Simulation summary

Compound; Symmetry; System; Theory; Result
In2CN2O2; P63/mmc; -; DFT (PBEsol); ΔHf -0.73 eV per atom
CoPt7; I4/mmm; -; SOGGA; "density of electronic states g(E) within roughly 0.2 eV on either side of the Fermi level 1.354 states/eV per atom; spin polarization around the Fermi energy -22.15 %; largest single-site spin moment (m_max) 2.024 Bohr magnetons"
ZnNbVO6; Cm; -; r2SCAN-L; mean atomic volume 11.7 Å^3/atom
TaMoS2Te2; R3m; -; r2SCAN+D3(BJ); ΔHf -0.69 eV per atom
copper germanate (CuGeO3); P21/c; +3% biaxial (001) strain at constant perpendicular cell length; PET-OMAD-S (machine-learned potential); "elastic strain energy 17.10 meV per atom; half-trace of the in-plane stress tensor (compression negative) 8.022 GPa"
Sr2CdSeO6; Fm-3m; in the Ba2CdSeO6 lattice; r2SCANh; computed energy band gap 1.45 eV
Rb2Li2ZrTe4; C222; -; DFT (r2SCAN); "polycrystalline shear modulus in the Voigt-Reuss-Hill approximation 7.83 GPa; Hill Young's modulus EH 19.78 GPa; ν_VRH 0.263; polycrystalline longitudinal elastic wave velocity vl 2.474 km/s; aggregate shear-wave velocity VS 1.403 km/s"
C6H10INO2; P-1; P = 4 GPa; TASK; computed smallest valence-to-conduction band gap at the same k-point 4.563 eV